Computed values

rev-vdW-DF2 gives the band of the O-H stretch of weakly hydrogen-bonded OH bonded to Si (the lower in wavenumber of 2 such; 2 modes per cell) at the reacting site after the step O-H* + RuCpEt(CO)2 → O-Ru(C5H5)(CO)2* + C2H6 on low-cristobalite SiO$_2$(101) (single-silanol coverage: 4.9 nm⁻²) (cell area 1.6 nm²) (remark: such values missed their lab check in r2SCAN+rVV10; the product may have lower forms) a harmonic wavenumber (intensity-weighted mean) of 3607 cm-1.